[harmonic transition-state theory on optB88-vdW//rev-vdW-DF2] surface reaction PF₂_ads → PF_ads + F_ads on single-crystal Mo(110) (remark: the same calculation in rev-vdW-DF2 missed its lab check on barriers): log₁₀ of the forward rate constant kf (s⁻¹) at 200 °C = 12.3, log₁₀ of the forward rate constant kf (s⁻¹) at 300 °C = 12.3, log₁₀ of the forward rate constant kf (s⁻¹) at 400 °C = 12.4, log10 of the reverse rate constant in s⁻¹ at 300 °C, per site at unit coverages = 0.9
[DD-RSH-CAM] cubic AlP, aluminum-site silicon (Si_{Al}) (remark: a further charge may be stable; this method missed its lab check): upper limit of the stable charge-state range = 1 e, lowest stable charge state = 0.00 e